DFT results

[r2SCAN] Al5Pd (#140), neutral aluminum vacancy (10-fold site), 48-atom cell: electronic density of states near the Fermi level (within about 0.4 eV) = 0.283 states/eV per atom